Compound; Case; Theory; Remark; E − E(bulk P42/mnm rutile + free HCl) at 0 K [meV per cation]; Total energy of the uncleaved crystal relative to that of bulk rutile (space group P42/mnm) [meV per cation]
a free-standing (100) film of 8 cation layers cut from anatase (I41/amd) TiO2; 2×1 cell, with 4 HCl taken up on each face per 72 Å² cell; r2SCAN on r2SCAN+rVV10 geometries; "not checked against measurements; these methods wrongly put other TiO2 phases below rutile"; -99.8; -42.5